Within LAK, Rb$_{6}$AuCuO$_{2}$ in P$\bar{6}$m2 is found to have a calculated energy band gap of 1.22 eV.
Within SCAN, CdZnS$_{2}$ in P3m1 (+3% biaxial strain in the (10-10) plane) is found to have a calculated energy band gap of 1.48 eV.
LaH$_{2}$F in P6/mmm was studied in HSE06@PBE, where its calculated energy band gap equals 3.25 eV.
InAlO3 in R3c (+1% uniaxial strain along [1-100]) was studied in HSE06@PBE, where its calculated energy band gap equals 4.04 eV.